{"formula": "CrTa12", "sg": "#166", "case": "(10-11) surface, 4.6 Å film", "xc": "PBEsol+DMFT", "largest lasting moment of a d shell in the paramagnet [μB]": 0.193, "largest instantaneous moment of a d shell [μB]": 1.915, "mass enhancement of the quasiparticles": 1.017}